Computed values

NiTc2O8 [C2/c] by r2SCAN → maximum spin polarization of the current over all directions 0.0 %, maximum altermagnetic spin splitting 0.00 eV, average AM spin splitting 0.000 eV, energy of the lowest non-altermagnetic order relative to the lowest altermagnetic order -0.4 meV per magnetic atom
InTiBr3 [C2/m] by r2SCAN+U+rVV10 → maximum spin polarization of the current over all directions 0.0 %, maximum altermagnetic spin splitting 0.00 eV, average AM spin splitting 0.000 eV
LiMnN2 [Pna21] by r2SCAN → maximum spin polarization of the current over all directions 0.0 %, maximum altermagnetic spin splitting 0.00 eV, average AM spin splitting 0.000 eV, energy of the lowest non-altermagnetic order relative to the lowest altermagnetic order -13.1 meV per magnetic atom
CuPdO2 [I41/amd] by r2SCAN → maximum spin polarization of the current over all directions 38 %, maximum altermagnetic spin splitting 0.54 eV, average AM spin splitting 0.096 eV, energy of the lowest non-altermagnetic order relative to the lowest altermagnetic order 20.7 meV per magnetic atom
ZnMnF4 [P2/c] by r2SCAN+U → maximum spin polarization of the current over all directions 0.0 %, maximum altermagnetic spin splitting 0.00 eV, average AM spin splitting 0.000 eV
AlRuO4 [C2/m] by r2SCAN → maximum spin polarization of the current over all directions 0.0 %, maximum altermagnetic spin splitting 0.00 eV, average AM spin splitting 0.000 eV
IrO3 (iridium(VI) oxide) [R-3c] by r2SCAN → maximum spin polarization of the current over all directions 0.0 %, maximum altermagnetic spin splitting 0.00 eV, average AM spin splitting 0.000 eV
MoBr2Cl [C2/c] by r2SCAN+U+rVV10 → maximum spin polarization of the current over all directions 0.0 %, maximum altermagnetic spin splitting 0.00 eV, average AM spin splitting 0.000 eV, energy of the lowest non-altermagnetic order relative to the lowest altermagnetic order -11.0 meV per magnetic atom